r2SCAN on r2SCAN+rVV10 geometries run on a free-standing (111) film of 5 cation layers cut from rhombohedral (R3) HfO2, indexed on a 5.1 × 5.1 × 5.1 Å cell, with 1 × (F⁻ added on the positive face and O replaced by F on the negative face) per 44 Å² cell (remark: not checked against measurements) finished: E(parent bulk) − E(monoclinic P21/c bulk) = 203.7 meV per cation
r2SCAN+rVV10 run on a free-standing (101) film of 5 cation layers cut from polar orthorhombic (Pca21) ZrO2, polar axis c, bare, faces named by its polarization as cut (remark: not checked against measurements) finished: E(parent bulk) − E(monoclinic P21/c bulk) = 34.8 meV per cation